{"formula": "BN", "sg": "#216", "case": "magnesium on the boron site, charge state +1, 2 unpaired electrons", "xc": "PBEsol", "remark": "rough, as its spin state depends on the k-points", "shortest Mg–N interatomic distance [Å]": 1.82, "Mg–N stretching force constant for the nearest N atom [eV/Å²]": 20.4, "distance from Mg to each of its 2nd to 4th closest N neighbours [Å]": 1.85, "Mg–N stretching force constant for the 2nd to 4th nearest N atoms [eV/Å²]": 16.6}